the reaction AlH(CH3)* → AlH* + CH3* on Al-terminated γ-TiAl(110) by r2SCAN+rVV10//rev-vdW-DF2 (remark: the same calculation in rev-vdW-DF2 missed its lab check; no saddle was found on the path; the slab's lower magnetic state isn't used) → top of the proposed energy profile, referenced to the adsorbed reactant 0.49 eV
Ge2Ni2Sr (I4/mmm, tetragonal), r2SCAN-optimized geometry by LAK + Boltzmann transport with a constant relaxation time (remark: the same calculation in r2SCAN missed its lab check on Hall coefficients for a constant mean free path) → normal Hall coefficient at 295 K (low field along a, negative for n-type conduction) 1.76 ×10⁻¹⁰ m³/C, ordinary Hall resistivity per unit field ρ_H/B at 295 K for weak B along c (negative for electron-like conduction) 0.362 ×10⁻¹⁰ m³/C, ordinary Hall effect (OHE) coefficient averaged over orientations at 295 K (weak field, negative for electrons) 1.30 ×10⁻¹⁰ m³/C
Si2Zr (Cmcm, orthorhombic), (111) face, outer planes as cut: Zr/Zr/Si/Si2 at depths of 0.0/0.7/0.9/1.7 Å, axes: 3.7 × 14.8 × 3.7 Å by rev-vdW-DF2 (remark: not checked against measurements) → surface energy (at mid-range chemical potentials) 2.5 J/m2, surface energy (Si-poor limit) 2.5 J/m2, surface energy (Si-rich limit) 2.5 J/m2
bare Cu(111), ordered monolayer of the thiol C18H38S (R-SH → RS* + ½ H2, R = octadecyl) by optB88-vdW on rev-vdW-DF2 geometries (remark: not checked against measurements; without the metal adatoms that real thiolates bind; a small difference, which magnifies errors) → differential reaction energy per molecule from 3.64 to 4.55 molecules/nm² (negative = favorable) -3.1 eV, differential reaction energy per molecule from 4.55 to 5.21 molecules/nm² (negative = favorable) -3.3 eV
a-InGaZnO (In:Ga:Zn = 1:1:4), Ga atom (bonded to 4 O; to 5 O without the defect; 2.28 Å from the defect) at an O vacancy (charge +2; the missing O was bonded to 1 In, 1 Ga and 2 Zn; nearest metals Zn at 1.7 Å, Zn at 2.1 Å, Ga at 2.3 Å, In at 2.7 Å and Zn at 3.1 Å) by DFT (r2SCAN) (remark: such values missed their lab check; a learned potential made the glass; the sign means little, as η is near 1) → nuclear quadrupole coupling constant C_Q of ⁷¹Ga -20.8 MHz, electric field gradient asymmetry parameter 0.92
ilmenite-structured PbSnO3, relaxed to zero stress by DFT (PBEsol) (remark: not checked against measurements; the ilmenite-type cell's phonons weren't tested) → energy above the perovskite phase -160.2 meV per formula unit
PF3 adlayer on the Al/Rh-terminated RhAl(110) surface, supercell area of 1.01 nm² by optB88-vdW//rev-vdW-DF2 (remark: not checked against measurements; a forced packing, past saturation) → adsorption energy per adsorbate averaged over the adlayer, 6.9 per square nanometre, negative if bound -0.66 eV, adsorption energy per adsorbate averaged over the adlayer, 7.9 per square nanometre, negative if bound 0.05 eV
amorphous indium-zinc oxide (1:5 In:Zn), O atom (bonded to 2 In and 1 Zn; 3.09 Å from the defect) at an O vacancy (charge 0; the missing O was bonded to 3 In and 2 Zn; nearest metals In at 1.5 Å, Zn at 2.2 Å, Zn at 2.3 Å, In at 2.6 Å and In at 2.6 Å) by HSE06 on r2SCAN geometries (remark: such values missed their lab check; a learned potential made the glass; the sign means little, as η is near 1) → ¹⁷O QCC (C_Q) 5.13 MHz
gaseous MgI⁺, singlet, cation of: magnesium monoiodide by ωB97X-D3(BJ) → ZPVE 0.026 eV, harmonic wave number ν̃_harm 413 1/cm
wurtzite AlN (P63mc), Al on N's site, charge +3, spin 1/2, about C1 symmetry, nucleus: Al with 2 N at 2.00 to 2.08 Å and 4 Al at 2.31 to 2.61 Å, part of the defect and with the most spin by PBEsol on HSE06 geometries (remark: this charge is never the stable one) → ²⁷Al nuclear quadrupole coupling constant (NQCC) 15.1 MHz, Voronoi spin population of the atom 0.324 electrons
amorphous InGaZnO4 with 6.9 OH groups/nm², Zn atom (in C2H5Zn; bonded to C, and to 2 O of the surface) of the adsorbed product of the step O-H* + ZnEt2 → O-ZnEt* + C2H6, coverage 0.86 × 10¹⁴ cm⁻² by r2SCAN ΔSCF on r2SCAN+rVV10 geometries (remark: its lab check passed, but had no case like this; one small patch, and a learned potential made the glass; the surface is metastable, as it has a lower form; the product may have lower forms) → Zn 2p3/2 CLS relative to the substrate component 1.03 eV, Zn 2p3/2 XPS shift due to initial-state effects, measured from the substrate's own peak 1.02 eV, final-state contribution to the Zn 2p3/2 core-level shift relative to the substrate peak 0.01 eV
reaction Ti(N(CH3)2)4(g) + 3/2 [AlI3]2(g) + 5/2 H2(g) → Al3Ti(s) + 4 CH3NCH2(g) + 9 HI(g) by CCSD(T) with measured sublimation enthalpies and rev-vdW-DF2's formation energy of the solid → 298 K reaction enthalpy 14.47 eV
B2 AuY, r2SCAN-optimized geometry by r2SCAN with spin–orbit coupling → Sharvin conductance per unit area through the (001) plane 0.513 ×10¹⁵ S/m², Sharvin conductance per unit area through the (110) plane 0.559 ×10¹⁵ S/m², Sharvin conductance per unit area through the (111) plane 0.581 ×10¹⁵ S/m²
decomposition of chemisorbed or physisorbed AlH(CH3)Cl to surface-bound Al(CH3)Cl and H on Al/Co-terminated CoAl(110) by harmonic transition-state theory on optB88-vdW//rev-vdW-DF2 (remark: the same calculation in rev-vdW-DF2 missed its lab check on barriers) → 300 °C reverse rate constant per site at unit coverages, log10(k/s⁻¹) 11.6, log10 of the reactive sticking coefficient at 300 °C 0.0
Ce-doped t-Hf0.5Zr0.5O2 (P42/nmc, 9.38% Ce on cation sites), stress-free, Zr15Hf14Ce3O64 SQS supercell, one configuration by DFT (r2SCAN) (remark: the same calculation in r2SCAN+rVV10 missed its lab check) → energy relative to the polar orthorhombic Pca2_1 phase 35.8 meV per formula unit
O vacancy capturing one H in amorphous In-Ga-O (In:Ga = 3:1), one H–Ga bond (1.66 Å) and one H–In bond (1.96 Å), first O neighbour of H at 2.71 Å, defect in the 0 charge state by DFT (r2SCAN) (remark: a learned potential made the glass) → net Bader charge of H -0.49 e